Computed values

formula, symmetry, system, functional, result
SrLa2HfO6, P21/c, +3.6% shear strain between [001] and [010], DFT-LDA, energy relative to the unstrained cell 3.910 meV/atom; shear stress 2.362 GPa
HfZrPdP, P21/m, -, PW91, formation energy -0.95 eV/atom
Ta3SiGe4, P-43m, -, WC, density of states within about 0.2 eV of the Fermi level 0.672 states/eV per atom
Bi2FeGaO6, R3, -, PBE+U, net magnetic moment 0.50 μB/atom